DFT results

[DFT-PBEsol] RuRh2Pt (space group I-4m2, no. 119), +1.5% strain along [001], no Poisson relaxation (remark: without LO-TO splitting): ω_max(Γ) = 210 cm⁻¹
[vdW-DF3-opt2] Sr4SeSBr4 (space group C2/m, no. 12): direction-averaged hole mass mh (harmonic mean) = 0.919 m₀